formula; case; functional; remark; ²⁷Al nuclear quadrupole coupling constant (NQCC) [MHz]; EFG asymmetry parameter η; Voronoi spin population of the atom [electrons]; l = 0 projected spin population in the atom's PAW sphere [electrons]; local p-channel spin population (PAW-sphere projection) [electrons]; Nd↑ − Nd↓ in the atom's PAW sphere [electrons]
corundum (alumina); C–vacancy defect pair (C_O–V_O), charge -1, spin 1/2, about C1 symmetry, nucleus: Al with 5 O at 1.89 to 2.08 Å and 1 C at 1.91 Å, 5.68 Å from the atom with the most spin; hybrid DFT (HSE06); -; -12.3; 0.28; 0.036; 0.012; 0.012; 0.004
aluminum nitride; O–vacancy defect pair (O_N–V_Al), charge +1, spin 3/2, about Cs symmetry, nucleus: Al with 4 N at 1.87 to 1.89 Å, 1.89 Å from the atom with the most spin; hybrid DFT (HSE06); "a state with opposed spins is lower; the ground state is unsure"; 4.04; 0.09; 0.000; -0.003; -0.006; 0.004